bilayer of GaSe-type GaInSe2 (Se-In-Ga-Se from the bottom) on SnSe2 in AbC CbbC stacking, sites lettered from the bottom, anions in capitals, strained to a common lattice
functional: r2SCAN+rVV10
remark: not checked against measurements
energy relative to AbC AccA stacking: 77.21 meV per unit cell
spacing of the atomic planes bounding the van der Waals gap: 3.855 angstrom
electrostatic potential of the top vacuum region relative to the bottom one: 278.7 mV

bilayer of GaSe-type Ga2SSe (S-Ga-Ga-Se from the bottom) on PtSe2 in AbC BaaB stacking, sites lettered from the bottom, anions in capitals, strained to a common lattice
functional: rev-vdW-DF2
remark: not checked against measurements; sensitive to the choice of valence shells
energy relative to AbC AccA stacking: -3.97 meV per unit cell
spacing of the atomic planes bounding the van der Waals gap: 3.036 angstrom